Computed values

Formula & Symmetry & Case & Method & Remark & γ$_{surf}$ [J/m²] \\
\hline
AuSnBi & P3m1 & (11-20)-oriented surface, 4.2 Å film & HSE06 & doubtful: it includes the strain energy of another functional's geometry & 0.49 \\